DFT results

trigonal TiSi3O8 in P3m1, No. 156 by GGA-PBEsol -> cell volume per atom 18.8 Å3/atom
tetragonal WMoO6 in P4mm, No. 99, under an applied pressure of 4.5 GPa by SevenNet-0 (machine-learned potential) -> cell volume per atom 14.1 Å3/atom